Simulation summary

PBEsol on HSE06 geometries gives the V$_{O}$ defect in m-HfO$_{2}$ (charge -2, spin 1, on the O site with 4 Hf at a mean 2.20 Å, about C1 symmetry, nucleus: Hf with 6 O at 2.09 to 2.25 Å, 3.25 Å from the atom with the most spin) (remark: hardly checked against measurements for such a metal; the ground state is unsure; the orbital term is left out, and may be large; the isotropic part lacks core polarization) a ¹⁷⁷Hf Fermi contact hyperfine interaction of -3.43 MHz and a dipolar ¹⁷⁷Hf hyperfine coupling constant T (A∥ = a$_{iso}$ + 2T) of 3.06 MHz.